Simulation summary

PbSnSe₂ (Pmm2); r2SCAN (remark: without LO-TO splitting); highest phonon wavenumber at q = 0 (without LO–TO splitting) 104 cm⁻¹
SiSn (Cm), +1% biaxial strain in the (010) plane; PBEsol; longest Si bond length in the first coordination shell 2.713 Å; perpendicular strain ε_⊥ along the (010) normal -0.632 %
ZrZn2Al (P4/mmm), on the lattice of ZrZn2Ga; PBE; bulk modulus 100 GPa
Hg2Mg2S3Se (P3m1); PET-OMat-S (machine-learned potential); elastic constant C44 14.98 GPa; ν_VRH 0.347; longitudinal wave velocity of the polycrystalline aggregate 3.794 km s⁻¹; shear sound speed (polycrystalline) 1.837 km s⁻¹; Debye temperature (elastic) 207.8 K
Cu₅AuSn₂ (Amm2), +1% biaxial strain in the (010) plane; LDA; near-Fermi-level density of states (DOS, window half-width ≈ 0.2 eV) 0.248 states/eV per atom
YLuO3 (P3m1); r2SCAN; volume per atom 13.2 Å^3/atom
O3-NaCrO₂, on the lattice of NaGaO2; PBEsol; m_e* 1.44 m_e
WMoN₂ (P-3m1), +2.4% biaxial strain in the (10-10) plane; LDA; near-Fermi-level density of states (DOS, window half-width ≈ 0.2 eV) 0.504 states/eV per atom; mean magnitude of the group velocity on the Fermi surface 6.671 10⁵ m/s
In6P5Sb (Cm), -1% uniaxial strain along [100]; PBEsol; unit-cell edge length a 18.25 Å; cell length b 4.241 Å; c-axis lattice parameter 8.508 Å; density 5.003 g/cm³; mean nearest-neighbor separation 2.562 Å; min. P–1NN distance 2.533 Å
In2AlPAs2 (Cm); MS2; computed VBM–CBM gap 0.89 eV
TaMo₃S₈ (Imm2), -0.75% biaxial strain in the (010) plane; GFN1-xTB (tight binding) (remark: doubtful: it relaxed to a cell whose proportions differ from the given one's by over 8%); volume per atom 17.2 Å^3/atom
HfO2 (P42/nmc), +1.5% biaxial strain in the (110) plane; PBE; min. optical phonon freq. at Γ (imag. as negative) -38.50 cm⁻¹; direction-averaged optical dielectric constant 4.995; vs observed: unstrained HfO2 (phase not stated): electronic permittivity 4 (refractive index squared)
TaMoS₄, two-dimensional crystal; PBE; mean nearest-neighbor separation 2.436 Å; separation of the outermost nuclei along the surface normal 3.124 Å; unit-cell edge length a 3.276 Å; cell length b 5.679 Å; mean Ta-site bond distance (CN = 6) 2.461 Å
GaAlB₃N₅ (R3m); PBEsol; volume per atom 7.8 Å^3/atom
L12 LuAl3 (Pm-3m), -1% biaxial strain in the (001) plane; PBEsol (remark: without LO-TO splitting); highest phonon wavenumber at q = 0 (without LO–TO splitting) 297 cm⁻¹
W3MoSe8 (Pmm2), +3.6% uniaxial strain along [010]; HSE06@PBE; computed smallest direct gap 1.537 eV